Simulation summary

At the r2SCAN+rVV10//rev-vdW-DF2 level, the reaction Rh(EtCp)(chd)* → Rh(chd)* + (EtCp)* on Rh(211) precovered with 11.2 H per nm² (1.78 nm² cell, chd: 1,3-cyclohexadiene) (remark: the same calculation in rev-vdW-DF2 missed its lab check on clean surfaces' barriers; the saddle has no imaginary mode on a rigid slab; an earlier saddle may be higher; the slab's lower magnetic state isn't used) shows an activation barrier from the adsorbed reactant of 0.19 eV and an energy of the transition state relative to the gas-phase reactant of -3.38 eV.
According to r2SCAN+rVV10//rev-vdW-DF2, the reaction Cu(dmap)2* → Cu(CH3N(CH3)CH2C(CH3)O)(dmap)* + H* on Al/Cu-terminated θ-CuAl2(101) (dmap: 1-dimethylamino-2-propoxide) (remark: the same calculation in rev-vdW-DF2 missed its lab check; a bond is so stretched that an adsorbate may be little more than its pieces; the barrier may be far too high, as the path may not begin at the reactant's lowest pose; it probably has a faster way to split) has an activation barrier from the adsorbed reactant of 1.67 eV.
At the optB88-vdW//rev-vdW-DF2 level, the reaction Al(N(CH3)2)* → Al* + N(CH3)2* on Al/Cu-terminated η2-CuAl(001) (axes b < c < a) (remark: the same calculation in rev-vdW-DF2 missed its lab check) shows an activation barrier from the adsorbed reactant of 0.87 eV.
According to RPBE//rev-vdW-DF2, the CH3CH2CH2CH2* → CH3CH2CH2CH* + H* elementary reaction on Si-terminated ZrSi2 ((021) facet, axes c < a < b) has an activation barrier from the adsorbed reactant of 1.06 eV.
According to rev-vdW-DF2, CH3CH2OH* → CH3CHOH* + H* on ethylbenzene-precovered Mo(110) (1.7 molecules/nm²) (1.75 nm² cell, PhEt: ethylbenzene) (remark: this method missed its lab check on clean surfaces' barriers; the search may have missed a lower arrangement of the layer) has an activation barrier from the adsorbed reactant of 0.66 eV and a reverse activation barrier from the separately adsorbed products of 1.09 eV.
According to RPBE//rev-vdW-DF2, the cleavage of AlI3* into AlI2* and I* on the (111) face of Al/Sc-terminated Al3Sc predosed with 2.5 Me-amd per square nanometre (2.03 nm² cell, Me-amd: N,N'-dimethylacetamidinate) (remark: an adsorbed state may be short-lived; it may split as it lands) has an activation barrier from the adsorbed reactant of 0.19 eV.
At the r2SCAN+rVV10//rev-vdW-DF2 level, the reaction Ru(acac)2(CO)2* → Ru(CH3C(O)CHC(CH2)O)(acac)(CO)2* + H* on Ru(0001) precovered with 3.8 NH per nm² (1.59 nm² cell, acac: acetylacetonate) (remark: the same calculation in rev-vdW-DF2 missed its lab check on clean surfaces' barriers) shows an activation barrier from the adsorbed reactant of 0.05 eV and an energy of the transition state less that on the clean surface, both relative to the gas of 0.80 eV.
According to r2SCAN+rVV10//rev-vdW-DF2, SiCl3N(CH3)2* dissociation to SiCl2N(CH3)2* + Cl* on the Ti5Si3(0001) surface exposing both Si and Ti (remark: the same calculation in rev-vdW-DF2 missed its lab check; run without spin, with rev-vdW-DF2's change with spin added; the program warned about an electronic state; the saddle is mainly another motion than the bond's breaking) has an activation barrier from the adsorbed reactant of 0.01 eV and an energy of the transition state relative to the gas-phase reactant of -1.13 eV.
According to RPBE//rev-vdW-DF2, the reaction H2* → 2 H* on Ru/Si-terminated CsCl-type RuSi(110) precovered with 6.2 P per nm² (in-plane cell area 0.97 nm²) has an activation barrier from the adsorbed reactant of 0.82 eV, a reverse activation barrier from the separately adsorbed products of 0.71 eV and an energy of the transition state relative to the gas-phase reactant of 0.86 eV.
At the rev-vdW-DF2 level, the reaction SiH3N(CH3)2* → SiH2N(CH3)2* + H* on Si-terminated tetragonal MoSi2(112) precovered with 6.5 Br per nm² (1.24 nm² cell) (remark: this method missed its lab check on clean surfaces' barriers; the surface itself rearranges; the layer rearranges into a higher form than its reference, and a lower one may exist; the layer has a lower arrangement that the search missed) shows an activation barrier from the adsorbed reactant of 1.04 eV.
At the rev-vdW-DF2 level, Si3H8(ad) → SiH3SiH2SiH2(ad) + H(ad) on Ni/Si-terminated NiSi(111) precovered with CH2CHCH2 at 1.7 × 10¹⁴ cm⁻² (in-plane cell area 1.16 nm²) (remark: this method missed its lab check on clean surfaces' barriers; the saddle has no imaginary mode on a rigid slab; the saddle is mainly another motion than the bond's breaking) shows an activation barrier from the adsorbed reactant of 0.11 eV and a reverse activation barrier from the separately adsorbed products of 1.34 eV.
At the optB88-vdW//rev-vdW-DF2 level, dissociation of adsorbed WOF4 into WF4* and O* on Si-terminated WSi2(112) (tetragonal phase) bearing 3.2 N(CH3)2 per nm² (in-plane cell area 1.24 nm²) (remark: the same calculation in rev-vdW-DF2 missed its lab check on clean surfaces' barriers; the barrier may be too high, as the path starts above the reactants' lowest state; the surface itself rearranges; a lower path, on which other bonds change too, may exist; only an estimate, as no saddle converged; further bonds break past the saddle) shows an activation barrier from the adsorbed reactant of 0.85 eV.
According to optB88-vdW//rev-vdW-DF2, the reaction CHCHCH* → CHCHC* + H* on Al-terminated NiAl(100) (remark: the same calculation in rev-vdW-DF2 missed its lab check) has an activation barrier from the adsorbed reactant of 2.07 eV.
According to optB88-vdW//rev-vdW-DF2, the reaction SiF2CH3* → CH3* + SiF2* on Co/Si-terminated CoSi2(110) (remark: the same calculation in rev-vdW-DF2 missed its lab check) has an activation barrier from the adsorbed reactant of 0.89 eV.
According to rev-vdW-DF2, CH2NH* dissociation to CH2N* + H* on the RuAl(110) surface exposing both Al and Ru (remark: this method missed its lab check) has an activation barrier from the adsorbed reactant of 0.62 eV and an energy of the transition state relative to the gas-phase reactant of -1.31 eV.
At the rev-vdW-DF2 level, the decomposition of adsorbed Si(CH3)2(OC(CF3)(CHC(CF3)(O))) to adsorbed Si(CH3)(OC(CF3)(CHC(CF3)(O))) and adsorbed CH3 on Cu(111) (remark: this method missed its lab check) shows an activation barrier from the adsorbed reactant of 1.05 eV.